Simulation summary

crystal & theory & remark & grain-boundary energy, γGB [J m⁻²] \\
\hline
(111) symmetric tilt boundary about the [1-10] axis in β-phase Sn & RPBE & the same calculation in r2SCAN missed its lab check & 0.153 \\